Calculated properties

binary-encounter-Bethe (BEB) theory on Hartree-Fock orbitals with an ωB97M-V threshold predicts that gaseous RhCp(PMe3) (name: (cyclopentadienyl)(trimethylphosphine)rhodium) (remark: not checked against measurements; Hartree-Fock's electronic state may differ from DFT's; a ground state's spin is unsure) has a total ionisation cross section σ_ion for 8 eV electrons of 0.553 Å², a total ionisation cross section σ_ion for 10 eV electrons of 1.63 Å², a total ionisation cross section σ_ion for 12 eV electrons of 3.10 Å², a total ionisation cross section σ_ion for 15 eV electrons of 5.83 Å², a total ionisation cross section σ_ion for 20 eV electrons of 11.9 Å² and a total ionisation cross section σ_ion for 30 eV electrons of 20.7 Å².
transition-state theory on optB88-vdW//r²SCAN+rVV10 predicts that the reaction C5H9O2* → C5H9O* + O* at a full inhibitor layer of pivalic acid (bound by tBuCOOH → C5H9O2* + ½ H2; 3.8 per nm²) on Ru(0001) (clean surface) (1.57 nm² cell) (remark: r2SCAN+rVV10 missed its lab check on layers' densities and losses; faster ways of decomposing weren't searched; the loss may only thin the layer; the product can fall back, so it assumes a further step that takes 1 s; the products may lie far above their lowest places) has a lg(r_net / s⁻¹) per site, competing pathways excluded, T = 150 °C of -5.7, a lg(r_net / s⁻¹) per site, competing pathways excluded, T = 250 °C of -4.6, a lg(r_net / s⁻¹) per site, competing pathways excluded, T = 350 °C of -3.9 and a lg(r_net / s⁻¹) per site, competing pathways excluded, T = 450 °C of -3.3.
LAK ΔSCF on r²SCAN geometries gives the metal atom (of those within 4 Å) whose 1s level changes most at an O vacancy (charge +2) in amorphous Ga-Zn mixed oxide with a molar Ga-to-Zn ratio of 1:1 (remark: not checked against measurements; a learned potential made the glass; some sites include a lasting rearrangement of the glass) a 1σ spread of the Zn 2p core-level binding-energy shift over 6 sites where that atom is Zn of 0.47 eV.
r²SCAN-D4//ωB97X-D3(BJ) predicts that dissociative ionization of gas-phase ClO2F by electron impact to give ClO2⁺ + F + 2e⁻ (remark: not checked against measurements) has a thermodynamic threshold energy at 0 K of 12.82 eV.
harmonic transition-state theory on r²SCAN+rVV10//rev-vdW-DF2 gives the reaction Ti(N(CH3)2)2Cl* + Al(CH3)3Cl* → Ti(N(CH3)2)2(CH3)Cl* + Al(CH3)2Cl* on Al-terminated Al3Ti(110) (remark: the same calculation in rev-vdW-DF2 missed its lab check on barriers; may include the slab's own magnetism) a log10 of the forward rate constant in s⁻¹ at 200 °C, per site at unit coverages of -1.5, a log10 of the forward rate constant in s⁻¹ at 300 °C, per site at unit coverages of 0.8 and a log10 of the forward rate constant in s⁻¹ at 400 °C, per site at unit coverages of 2.4.
r2SCAN meta-GGA predicts that the 90-degree Shockley partial in ZnTe (zinc telluride) (F-43m) (Burgers vector 1/6⟨112⟩, line along ⟨110⟩, glide plane (111), lowest core structure found, dipole array with cores 20 Å apart) (remark: not checked against measurements) has a prelogarithmic factor Kb²/4π of 0.110 eV/Å and an excess volume per unit length, mean of the Te and Zn cores of 0.4 Å³/Å.
scalar-relativistic Hartree-Fock predicts that a free pair of neutral arsenic and tin atoms (lowest electronic state found, head-on collision, by centre-of-mass energy) (remark: not checked against measurements) has a closest-approach distance at 1 eV of 2.052 Å, a closest-approach distance at 3 eV of 1.920 Å, a closest-approach distance at 10 eV of 1.679 Å, a closest-approach distance at 30 eV of 1.426 Å, a closest-approach distance at 100 eV of 1.139 Å and a closest-approach distance at 300 eV of 0.903 Å.
LAK + Landauer transport predicts that W in place of Ti at the (011) twin boundary in C54-phase TiSi2 (0.88 solute atoms per nm², with a the shortest axis and c the longest) (remark: the same calculation in r2SCAN missed its lab check on pure metals' clean boundaries; the solute hardly binds there; the solute's site lies off the boundary plane; may not be converged) has an excess specific resistance relative to the clean boundary of 0.136 fΩ m², an AR of 0.950 fΩ m², an average probability of electron reflection of 36.9 % and an area-normalised Landauer conductance, G/A of 0.3884 ×10¹⁵ S/m².
one-shot HSE06 on r²SCAN+rVV10 orbitals and geometries predicts that a free-standing (101) slab of tetragonal (P42/nmc) HfO2 with 5 cation layers (indexed on a 3.6 × 3.6 × 5.2 Å cell, with 1 H2O taken up on each face per 45 Å² cell) (remark: this method missed its lab check; sensitive to the arrangement of H; the k-mesh can miss a band edge) has an average bulk-referenced IP of the two surfaces of 7.94 eV.
rev-vdW-DF2 on r²SCAN+rVV10 geometries predicts that Al adatom on a free-standing 1H-WS2 monolayer containing a single top-layer S vacancy (remark: not checked against measurements; assumes that the spin changes freely) has a permeation barrier through the sheet from the upper side, relative to the adsorption site where the atom lands of 4.88 eV and an E_a for penetration of the sheet from below, from the landing site of 4.49 eV.
RPBE//r²SCAN+rVV10 predicts that the etch step *WOCl3 + *Cl → WOCl4(g) (the W is an adatom, and takes Cl from the terrace) on W(110) with 5.3 Cl per nm² on its terrace (1.13 nm² cell) (remark: not checked against measurements) has a reaction energy to the separated products of 2.40 eV, a ΔE_r for forming the adsorbed products, before they desorb of 0.51 eV and a product desorption energy of 1.90 eV.
ωB97M-V//r²SCAN+rVV10 gives acetone adsorbed on amorphous SiO2 with 4.1 F per nm² (coverage 0.69 per nm², reacted: its O on 1 Si, 1 of its C on 1 O, inserted into a surface bond, and in the surface 1 Si-O bond opened) (remark: not checked against measurements; one small patch, and a learned potential made the glass; the surface is metastable, as it has a lower form; other products may be lower) a reaction energy for chemisorption from the gas, with reaction at the surface (negative = exothermic) of -1.02 eV.